LiCu2Ge (space group Fm-3m) by DFT-r2SCAN => wavelength (dip in reflectance) 570 nm, reflectance (dip in reflectance) 7 %
Sc4Co (space group I41/amd) by DFT-r2SCAN => wavelength (dip in reflectance) 670 nm, reflectance (dip in reflectance) 49 %
MgCo6Ge6 (space group P6/mmm) by DFT-r2SCAN => wavelength (dip in reflectance) 440 nm, reflectance (dip in reflectance) 40 %
MnRhGe (space group P-62m) by DFT-r2SCAN => wavelength (dip in reflectance) 520 nm, reflectance (dip in reflectance) 47 %